Calculated properties

Calculations on TiTaFeCo (F-43m) (-3% biaxial strain in the (001) plane, other dimensions held) with PBEsol yield a D(E) averaged from about 0.2 eV below to about 0.2 eV above E_F of 0.985 states/eV per atom, an average Fermi velocity of 3.029 10⁵ m/s, a near-E_F spin polarization of 19.36 %, a largest local spin magnetic moment μ_spin of 0.858 μ_B, a magnetocrystalline anisotropy energy E_MCA (positive favors an easy axis) of -0.032 meV per atom and a magneto-crystalline anisotropy energy (MAE) per volume (positive values favour an easy axis) of -0.407 MJ/m³.
With WC, we obtain for Nb8Fe (Fmmm) a D(E) averaged from about 0.2 eV below to about 0.2 eV above E_F of 1.021 states/eV per atom.
With WC, we obtain for Pt5CuP (P4/mmm) a D(E) averaged from about 0.2 eV below to about 0.2 eV above E_F of 0.768 states/eV per atom.
With r²SCAN+rVV10, we obtain for Mg2Ag3Cd3 (P-6m2) a D(E) averaged from about 0.2 eV below to about 0.2 eV above E_F of 0.297 states/eV per atom.
Calculations on ZnSnS (P3m1) (on the lattice of HgSnS) with MS2 yield a D(E) averaged from about 0.2 eV below to about 0.2 eV above E_F of 0.358 states/eV per atom and an average Fermi velocity of 6.324 10⁵ m/s.
Calculations on Hf2VIn (P4/mmm) with N12 yield a D(E) averaged from about 0.2 eV below to about 0.2 eV above E_F of 1.059 states/eV per atom, an average Fermi velocity of 2.881 10⁵ m/s, a G_Hill of 53.46 GPa, a VRH-averaged elastic modulus E of 139.8 GPa, a c11 of 170.7 GPa and a c12 of 104.2 GPa.
Calculations on TiNb5NiPt (Pmm2) with HSE06 yield a D(E) averaged from about 0.2 eV below to about 0.2 eV above E_F of 0.490 states/eV per atom.
With MS0, we obtain for InBi (P4/nmm) (remark: doubtful) a D(E) averaged from about 0.2 eV below to about 0.2 eV above E_F of 0.235 states/eV per atom and an average Fermi velocity of 6.830 10⁵ m/s.
Calculations on YbPt (Pm-3m) (+2.4% biaxial strain in the (111) plane, other dimensions held) with PBEsol yield a D(E) averaged from about 0.2 eV below to about 0.2 eV above E_F of 0.264 states/eV per atom, an average Fermi velocity of 2.979 10⁵ m/s, an energy difference ΔE with respect to the unstrained lattice of 14.72 meV per atom and a ⟨σ_∥⟩ (tension positive) of 4.897 GPa.
Calculations on MoWGe4 (Cmmm) with WC yield a D(E) averaged from about 0.2 eV below to about 0.2 eV above E_F of 0.260 states/eV per atom.
With PBEsol, we obtain for Ru3Te2 (R32) a D(E) averaged from about 0.2 eV below to about 0.2 eV above E_F of 1.301 states/eV per atom.
Calculations on HfW3C2N2 (R-3m) (on the lattice of HfTi3C2N2) with LDA yield a D(E) averaged from about 0.2 eV below to about 0.2 eV above E_F of 0.535 states/eV per atom.
Calculations on TaPd3Si5 (Imm2) (on the lattice of TaNi3Si5) with PBEsol yield a D(E) averaged from about 0.2 eV below to about 0.2 eV above E_F of 0.488 states/eV per atom.
With rev-vdW-DF2+SOC, we obtain for Ni3Co4Al (P4/mmm) (on the lattice of Ti3Co4Al) a D(E) averaged from about 0.2 eV below to about 0.2 eV above E_F of 1.852 states/eV per atom, a largest local spin magnetic moment μ_spin of 1.530 μ_B and a maximum absolute m_orb over all atomic sites of 0.097 μ_B.
With SCAN+rVV10, we obtain for BaMgGa4 (P6/mmm) a D(E) averaged from about 0.2 eV below to about 0.2 eV above E_F of 0.456 states/eV per atom.
Calculations on SnB2MoO6 (R-3) with AM05 yield a D(E) averaged from about 0.2 eV below to about 0.2 eV above E_F of 0.442 states/eV per atom, a near-E_F spin polarization of 100 % and a largest local spin magnetic moment μ_spin of 1.633 μ_B.
With LDA, we obtain for CsBe4Bi3 (P4/mmm) a D(E) averaged from about 0.2 eV below to about 0.2 eV above E_F of 0.078 states/eV per atom.
With PBEsol, we obtain for TaSiGe (P3112) (-0.8% uniaxial strain along [0001]) a D(E) averaged from about 0.2 eV below to about 0.2 eV above E_F of 0.347 states/eV per atom, an energy difference ΔE with respect to the unstrained lattice of 1.301 meV per atom and an applied uniaxial stress (σ > 0 for tension) of -3.557 GPa.
Calculations on Ti4CuNi (P4/mmm) (at 2 GPa) with PBEsol yield a D(E) averaged from about 0.2 eV below to about 0.2 eV above E_F of 0.613 states/eV per atom.
With AM05, we obtain for Sc2CoAl4Ge2 (I4/mmm) a D(E) averaged from about 0.2 eV below to about 0.2 eV above E_F of 0.265 states/eV per atom.
Calculations on WMoCo (Imm2) with LDA yield a D(E) averaged from about 0.2 eV below to about 0.2 eV above E_F of 1.240 states/eV per atom and an average Fermi velocity of 2.540 10⁵ m/s.
With r2SCAN, we obtain for Sr2RuCuZn6 (C2/m) a D(E) averaged from about 0.2 eV below to about 0.2 eV above E_F of 0.410 states/eV per atom.
Calculations on Zr2AuGa3 (R-3m) with r2SCAN yield a D(E) averaged from about 0.2 eV below to about 0.2 eV above E_F of 0.488 states/eV per atom.
With HSE06, we obtain for UPd2Al3 (P6/mmm) (remark: not the ground state) a D(E) averaged from about 0.2 eV below to about 0.2 eV above E_F of 0.338 states/eV per atom, a near-E_F spin polarization of -12.44 % and a largest local spin magnetic moment μ_spin of 2.536 μ_B. Experiment gives it an ordered moment of 0.85 μB (hexagonal, for U).
Calculations on Co3Ni3Cu (Cm) (on the lattice of Co3Pt3Cu) with PBEsol yield a D(E) averaged from about 0.2 eV below to about 0.2 eV above E_F of 1.358 states/eV per atom, a near-E_F spin polarization of -73.92 % and a largest local spin magnetic moment μ_spin of 1.878 μ_B.
Calculations on HfZrVTe6 (R3) with LDA yield a D(E) averaged from about 0.2 eV below to about 0.2 eV above E_F of 0.545 states/eV per atom, a near-E_F spin polarization of 57.74 % and a largest local spin magnetic moment μ_spin of 1.372 μ_B.
Calculations on Hf2SnSe3Te3 (P3m1) with LDA+SOC (remark: doubtful: the average over energy may be far from the value at the Fermi level itself, and can even change the other way) yield a D(E) averaged from about 0.2 eV below to about 0.2 eV above E_F of 0.282 states/eV per atom.
With rVV10, we obtain for Fe2PtNiN (P4/mmm) a D(E) averaged from about 0.2 eV below to about 0.2 eV above E_F of 0.821 states/eV per atom, a near-E_F spin polarization of -65.67 %, a G_Hill of 81.11 GPa, a VRH-averaged elastic modulus E of 215.3 GPa, a c11 of 334.0 GPa and a c12 of 139.2 GPa.
With PBEsol+SOC, we obtain for CoNi (Pmma) a D(E) averaged from about 0.2 eV below to about 0.2 eV above E_F of 1.063 states/eV per atom, a largest local spin magnetic moment μ_spin of 1.693 μ_B and a maximum absolute m_orb over all atomic sites of 0.073 μ_B. As measured, CoNi (Fm-3m) has an ordered moment of 1.8 μB (for Co, neutron diffraction).
With HSEsol, we obtain for Sc4GeTe3 (Pm-3m) (+2% biaxial strain in the (001) plane) a D(E) averaged from about 0.2 eV below to about 0.2 eV above E_F of 0.314 states/eV per atom.
With PBEsol, we obtain for Mn3NiS6 (R-3) a D(E) averaged from about 0.2 eV below to about 0.2 eV above E_F of 0.658 states/eV per atom, a near-E_F spin polarization of -27.57 % and a largest local spin magnetic moment μ_spin of 2.410 μ_B.
Calculations on Sc3Ni4Zn2 (C2/m) (on the lattice of Sc3Pd4Zn2) with PBEsol yield a D(E) averaged from about 0.2 eV below to about 0.2 eV above E_F of 0.653 states/eV per atom, a G_Hill of 22.36 GPa, a VRH-averaged elastic modulus E of 58.38 GPa, a ν (Hill average) of 0.306, a polycrystalline longitudinal sound velocity of 3.768 km s⁻¹ and an aggregate shear-wave velocity V_S of 1.994 km s⁻¹.